Simulation summary

* amorphous oxide with a metal composition of In:Ga:Zn = 5:1:3, In atom (bonded to 5 O; 3.58 Å from the defect) at interstitial H (charge -1; as H on metal; nearest metals In at 2.0 Å, In at 2.0 Å, Zn at 2.4 Å, Zn at 2.8 Å and In at 3.6 Å): HSE06 on r²SCAN geometries (remark: such values missed their lab check, which had only other elements; a learned potential made the glass; usually not the lowest form at this charge) C_Q (e²qQ/h) of ¹¹⁵In 241 MHz
* a-InGaO (In:Ga = 3:1), In atom (bonded to 5 O; 3.49 Å from the defect) at an O vacancy (charge 0; the missing O was bonded to 1 In and 2 Ga; nearest metals Ga at 1.6 Å, Ga at 1.9 Å, In at 2.0 Å, Ga at 3.2 Å and In at 3.2 Å): LAK on r²SCAN geometries (remark: such values missed their lab check, which had only other elements; a learned potential made the glass) C_Q (e²qQ/h) of ¹¹⁵In 241 MHz
* amorphous oxide with a metal composition of In:Ga:Zn = 2:1:2, In atom (bonded to 6 O; 3.74 Å from the defect) at an O vacancy (charge 0; the missing O was bonded to 2 In and 2 Zn; nearest metals In at 2.0 Å, In at 2.2 Å, Zn at 2.6 Å, Zn at 3.1 Å and In at 3.7 Å): DFT-r2SCAN (remark: such values missed their lab check, which had only other elements; a learned potential made the glass; it may ionize in a larger cell; the sign means little, as η is near 1) C_Q (e²qQ/h) of ¹¹⁵In -334 MHz, asymmetry parameter of the nuclear quadrupole interaction 0.97
* amorphous In-Ga-Zn oxide (In:Ga:Zn = 10:1:1), In atom (bonded to 5 O; 3.73 Å from the defect) at an O vacancy holding two H (charge +2; as one H on metal and a hydroxyl; the missing O was bonded to 3 In; nearest metals In at 1.8 Å, In at 2.3 Å, In at 2.3 Å, In at 3.2 Å and In at 3.6 Å): LAK on r²SCAN geometries (remark: such values missed their lab check, which had only other elements; a learned potential made the glass) C_Q (e²qQ/h) of ¹¹⁵In 325 MHz
* amorphous oxide with a metal composition of In:Ga:Zn = 4:2:3, In atom (bonded to 5 O; 3.74 Å from the defect) at interstitial H (charge -1; as H on metal; nearest metals In at 1.7 Å, In at 2.4 Å, In at 3.1 Å, Zn at 3.3 Å and Zn at 3.6 Å): DFT-r2SCAN (remark: such values missed their lab check, which had only other elements; a learned potential made the glass; usually not the lowest form at this charge) C_Q (e²qQ/h) of ¹¹⁵In 109 MHz, asymmetry parameter of the nuclear quadrupole interaction 0.33
* amorphous oxide with a metal composition of In:Ga:Zn = 3:1:1, In atom (bonded to 6 O at 2.10 to 2.44 Å), defect-free, quenched sample 3: HSE06 on r²SCAN geometries (remark: such values missed their lab check, which had only other elements; a learned potential made the glass) C_Q (e²qQ/h) of ¹¹⁵In -289 MHz
* amorphous oxide with a metal composition of In:Ga:Zn = 4:1:1, In atom (bonded to 5 O; to 6 O without the defect; 2.61 Å from the defect) at an O vacancy (charge 0; the missing O was bonded to 4 In; nearest metals In at 1.6 Å, In at 2.0 Å, In at 2.2 Å, In at 2.6 Å and Ga at 3.7 Å): DFT-r2SCAN (remark: such values missed their lab check, which had only other elements; a learned potential made the glass; it may ionize in a larger cell) C_Q (e²qQ/h) of ¹¹⁵In -137 MHz, asymmetry parameter of the nuclear quadrupole interaction 0.78
* amorphous InGaZnO4 of low density (4.75 g/cm³), In atom (bonded to 6 O; 3.87 Å from the defect) at interstitial H (charge -1; as H on metal; nearest metals Ga at 1.7 Å, Zn at 1.7 Å, Zn at 3.4 Å, In at 3.6 Å and Zn at 3.6 Å): HSE06 on r²SCAN geometries (remark: such values missed their lab check, which had only other elements; a learned potential made the glass; usually not the lowest form at this charge) C_Q (e²qQ/h) of ¹¹⁵In -206 MHz
* amorphous In-Ga-Zn oxide (In:Ga:Zn = 2:1:1), In atom (bonded to 4 O at 2.05 to 2.15 Å), defect-free, quenched sample 5: r²SCAN with semicore states (remark: such values missed their lab check, which had only other elements; a learned potential made the glass) C_Q (e²qQ/h) of ¹¹⁵In 419 MHz
* a-InGaO (In:Ga = 1:1), In atom (neighbours O at 2.05, 2.14, 2.16, 2.19, 2.22 and 2.24 Å; nearest metal Ga at 2.91 Å; 3.42 Å from the defect) at an O vacancy (charge +2; the missing O was bonded to 1 In and 2 Ga; nearest metals Ga at 1.8 Å, In at 2.3 Å, Ga at 2.7 Å, Ga at 2.8 Å and In at 3.2 Å): HSE06 on r²SCAN geometries (remark: such values missed their lab check, which had only other elements; a learned potential made the glass; includes a lasting rearrangement of the glass) C_Q (e²qQ/h) of ¹¹⁵In -225 MHz, asymmetry parameter of the nuclear quadrupole interaction 0.59
* amorphous In-Ga oxide (In:Ga = 1:2), In atom (bonded to 5 O; 2.71 Å from the defect) at an O vacancy (charge +2; the missing O was bonded to 1 In and 2 Ga; nearest metals Ga at 1.8 Å, Ga at 2.2 Å, In at 2.7 Å, Ga at 3.5 Å and Ga at 3.5 Å): LAK on r²SCAN geometries (remark: such values missed their lab check, which had only other elements; a learned potential made the glass; includes a lasting rearrangement of the glass) C_Q (e²qQ/h) of ¹¹⁵In 343 MHz
* amorphous In2O3, In atom (neighbours O at 2.12, 2.15, 2.18, 2.21 and 2.26 Å; H at 1.91 Å; nearest metal In at 3.23 Å; 1.91 Å from the defect) at an O vacancy holding one H (charge +1; as H on metal; the missing O was bonded to 4 In; nearest metals In at 1.9 Å, In at 2.2 Å, In at 2.3 Å, In at 2.5 Å and In at 3.7 Å): DFT-r2SCAN (remark: such values missed their lab check, which had only other elements; a learned potential made the glass) C_Q (e²qQ/h) of ¹¹⁵In 103 MHz, asymmetry parameter of the nuclear quadrupole interaction 0.14